Calculated properties

At the r²SCAN level, Hf on Pd's site in Pd2Si [P-62m] (the lowest of the inequivalent sites) shows a net Bader charge of hafnium of 1.80 e, a Hf site moment, m(Hf) of 0 μB, an Ω_rel of 6.5 Å^3, a shortest Hf-Pd interatomic distance of 2.78 Å and a shortest Hf-Si interatomic distance of 2.81 Å. According to r2SCAN on r2SCAN+rVV10 geometries, a surface Hf atom (bonded to 6 O, and to N of the adsorbate; 1.3 Å below the adsorbate-free surface's top heavy atom; one of 2 alike) beside reacted benzotriazole (split into C6H4N3 (on Hf) and H (on O)) on bare monoclinic HfO2(-111) (coverage 0.76 per nm²) (remark: other products may be lower) has a Bader effective charge of hafnium in the ground state of 2.64 e, a q_Bader(Hf) with the core hole (hole charge included) of 2.76 e and a spread of initial-state Hf 4f7/2 binding-energy shifts over like sites (maximum minus minimum) of 0.16 eV. At the r²SCAN level, a Hf_W center in ditungsten nitride [I41/amd, #141] shows a net Bader charge of hafnium of 1.63 e, a Hf site moment, m(Hf) of 0 μB, an Ω_rel of 4.0 Å^3 and a shortest Hf-N interatomic distance of 2.18 Å. At the r²SCAN level, the Ta_Hf-H_i complex in HZO [Pc, #7] (polar orthorhombic phase, Hf and Zr in alternate (001) planes, charge -2, atom: Hf with 7 O at 2.07 to 2.33 Å and 1 H at 2.11 Å, 2.1 Å from the defect) shows a ground-state partial charge on hafnium from Bader analysis of 2.57 e and a change in Hf Bader charge relative to the perfect crystal of -0.09 e. According to r²SCAN, substitutional Hf on the Ta site in amorphous Ta50Si20N30 (arithmetic mean over sites) (remark: a learned potential made the glass) has a QB(Hf) of 1.60 e, a V_Bader(Hf) of 13.2 Å^3, a magnetic moment of the hafnium atom, m(Hf) of 0 μB and a shortest interatomic distance from Hf of 2.16 Å. At the r2SCAN on r2SCAN+rVV10 geometries level, a Hf atom (in C16H41HfN4, which has no bond to the surface; bonded to 4 N) of reacted Hf(NEt2)4 (turned into C16H41HfN4 (with H from the slab, with no bond to the surface)) on Ru(0001), with a full layer of H in fcc hollows (coverage 0.63 per nm²) (remark: other products may be lower; a charge-transfer final state, so the main line may lie higher) shows a q_Bader(Hf) with the core hole (hole charge included) of 2.11 e and an adsorbate Bader electron gain in the core-hole state (overstates charge transfer) of 0.78. At the r²SCAN level, a Hf_Ni center in dinickel silicide [Pnma, #62] (most stable of the symmetry-inequivalent sites) shows a net Bader charge of hafnium of 1.59 e, a Hf site moment, m(Hf) of 0 μB, an Ω_rel of 13.9 Å^3, a shortest Hf-Si interatomic distance of 2.60 Å and a shortest Hf-Ni interatomic distance of 2.60 Å. At the r²SCAN level, a Hf atom (bonded to 6 O at 2.05 to 2.25 Å; 2.2 Å from the defect's centre; 5.1 Å into the monoclinic HfO2(010) from the electrode's outer plane) at an O vacancy (4.0 Å into the monoclinic HfO2(010) from the electrode's outer plane) in a stack of monoclinic HfO2(010) between Mo(110) electrodes (remark: one small model of the interface) shows a Bader atomic charge QB(Hf) in the electronic ground state of 2.44 e.